Compound  Space group  System  Theory  Remark  Result
InPt2Hf2Sb  No. 43  neutral In-site vacancy, periodic cell with 24 atoms  HSE06  -  calculated max. energy gap near E_F 0.585 eV; calculated occupied-unoccupied gap 0.000 eV
SnGa2In2O8  No. 12  neutral Sn antisite on the In site, periodic cell with 39 atoms  HSE06  -  calculated max. energy gap near E_F 2.901 eV; calculated occupied-unoccupied gap 0.000 eV
GaAg2MgF7 weberite  -  Br on the F site (next to 1 Ga), 1 in every 28 substituted  HSE06  -  calculated max. energy gap near E_F 3.396 eV; calculated occupied-unoccupied gap 3.396 eV
TiZrHf2Se8  -  S on the Se site (site 2 of 4) in a sheet, 1 in every 16 substituted  LDA  -  calculated max. energy gap near E_F 0.301 eV; calculated occupied-unoccupied gap 0.301 eV
Ca2MnSnSe4  P2/m  neutral Se vacancy (next to 3 Ca, 2 Mn and 1 Sn), 32-atom cell  r²SCAN  doubtful  calculated max. energy gap near E_F 0.555 eV
CdZn4SeTe4  Cm  neutral Te vacancy (site 4 of 4), 30-atom cell  MS1  -  calculated max. energy gap near E_F 1.244 eV; calculated occupied-unoccupied gap 1.244 eV
Zn7NaO8  No. 115  dopants far apart  r²SCAN  -  calculated max. energy gap near E_F 1.628 eV; calculated occupied-unoccupied gap 0.000 eV
ordered Ge0.75Si0.25O2  No. 5  neutral Si antisite on the Ge site (site 1 of 2), periodic cell with 24 atoms  HSE06@PBE  -  calculated max. energy gap near E_F 6.100 eV; calculated occupied-unoccupied gap 6.100 eV
tetragonal scheelite VBiO4  -  Re on the vanadium site, 1 in every 4 substituted  RS-DDH  -  calculated max. energy gap near E_F 1.673 eV; calculated occupied-unoccupied gap 0.000 eV
TlRbC2O6  No. 148  -  HSE12  -  calculated max. energy gap near E_F 3.879 eV; calculated occupied-unoccupied gap 3.879 eV
Pb7S3Se4  No. 12  -  HSE06  -  calculated max. energy gap near E_F 0.822 eV; calculated occupied-unoccupied gap 0.822 eV
CdBaOSe  No. 186  In on the Cd site, 1 in every 8 substituted  LMBJ  doubtful: the moment doesn't fit the electron count, so bands are partly filled on this k-mesh  calculated max. energy gap near E_F 2.291 eV; calculated occupied-unoccupied gap 0.000 eV